Q: What does HSE06+D3(BJ) give for a (110)-oriented surface of gamma-CuI (10.6 Å film)?
A: The ionization potential (IP) is 5.57 eV.
In the lab, CuI (F-43m) shows an ionisation energy of 6 eV (photoemission threshold).

Q: What does PBE+D3(BJ) give for the (001) surface of GeSiO4 (P21/c) (9.4 Å film)?
A: The ionization potential (IP) is 6.95 eV.